- diamond cubic Si, Al$_{Si}$–Au$_{Si}$ pair, charge 0, spin 1, about C3v symmetry, nucleus: Si with 4 Si at 2.35 to 2.36 Å, 5.94 Å from the atom with the most spin, mean of 6 alike: PBEsol on HSE06 geometries (remark: the ground state is unsure; the isotropic part lacks core polarization) isotropic part of the ²⁹Si hyperfine tensor -7.97 MHz, anisotropic ²⁹Si hyperfine constant b (A∥ = a + 2b) -2.03 MHz
- 4H-SiC, F$_{C}$–Mg$_{Si}$ pair, 4H polytype, charge 0, spin 1/2, on the hexagonal site of C and the quasi-cubic site of Si, about C1 symmetry, nucleus: Si with 3 C at 1.85 to 1.86 Å, with the most spin: DD-PBE0 on HSE06 geometries (remark: this charge is never the stable one; the isotropic part lacks core polarization) isotropic part of the ²⁹Si hyperfine tensor -291 MHz, anisotropic ²⁹Si hyperfine constant b (A∥ = a + 2b) -58.8 MHz
- Si2N2O (Cmc21), C on N's site next to C on N's site, charge -1, spin 1/2, about C1 symmetry, nucleus: Si with 1 O at 1.64 Å, 2 N at 1.72 to 1.73 Å and 1 C at 1.79 Å, 1.79 Å from the atom with the most spin: PBEsol on HSE06 geometries (remark: the isotropic part lacks core polarization) isotropic part of the ²⁹Si hyperfine tensor 23.3 MHz, anisotropic ²⁹Si hyperfine constant b (A∥ = a + 2b) -1.35 MHz
- ZrSiO$_{4}$ (No. 141), V$_{O}$–V$_{O}$ pair, charge -3, spin 1/2, about C1 symmetry, nucleus: Si with 4 O at 1.59 to 1.64 Å, 3.21 Å from the atom with the most spin: r2SCAN on HSE06 geometries (remark: the isotropic part lacks core polarization) isotropic part of the ²⁹Si hyperfine tensor -17.7 MHz, anisotropic ²⁹Si hyperfine constant b (A∥ = a + 2b) -1.16 MHz
- α-quartz SiO$_{2}$ (No. 154), C$_{Si}$–K$_{i}$ pair, charge 0, spin 1/2, about C1 symmetry, nucleus: Si with 4 O at 1.60 to 1.62 Å, 2.86 Å from the atom with the most spin: DD-PBE0 on HSE06 geometries (remark: the isotropic part lacks core polarization) isotropic part of the ²⁹Si hyperfine tensor -36.6 MHz, anisotropic ²⁹Si hyperfine constant b (A∥ = a + 2b) -3.09 MHz
- β-Si$_{3}$N$_{4}$, Tc$_{Si}$, charge +2, spin 1/2, about Cs symmetry, nucleus: Si with 4 N at 1.71 to 1.78 Å, 3.02 Å from the atom with the most spin, mean of 2 alike: PBEsol on HSE06 geometries (remark: the isotropic part lacks core polarization) isotropic part of the ²⁹Si hyperfine tensor -18.9 MHz, anisotropic ²⁹Si hyperfine constant b (A∥ = a + 2b) -2.22 MHz
- monoclinic ZrO$_{2}$ (No. 14), C$_{O}$–Si$_{Zr}$ pair, charge +3, spin 1/2, on the O site with 3 Zr at a mean 2.09 Å, about C1 symmetry, nucleus: Si with 4 O at 1.71 to 1.84 Å and 1 C at 1.85 Å, part of the defect, 1.85 Å from the atom with the most spin: HSE (remark: the isotropic part lacks core polarization) isotropic part of the ²⁹Si hyperfine tensor -55.0 MHz, anisotropic ²⁹Si hyperfine constant b (A∥ = a + 2b) -5.52 MHz
- zircon-type HfSiO$_{4}$, Si$_{Hf}$–V$_{Hf}$ pair, charge -1, spin 1/2, about C1 symmetry, nucleus: Si with 4 O at 1.61 to 1.70 Å, 1.7 Å from the atom with the most spin: PBEsol on HSE06 geometries (remark: the isotropic part lacks core polarization) isotropic part of the ²⁹Si hyperfine tensor 26.8 MHz, anisotropic ²⁹Si hyperfine constant b (A∥ = a + 2b) -0.68 MHz
- hexagonal La$_{2}$O$_{3}$, Si$_{La}$–Sr$_{La}$ pair, charge +1, spin 1/2, about C1 symmetry, nucleus: Si with 4 O at 1.65 to 1.67 Å, part of the defect, 3.4 Å from the atom with the most spin: r2SCAN on HSE06 geometries (remark: a lower, rearranged state exists; the isotropic part lacks core polarization) isotropic part of the ²⁹Si hyperfine tensor 3.86 MHz, anisotropic ²⁹Si hyperfine constant b (A∥ = a + 2b) -0.42 MHz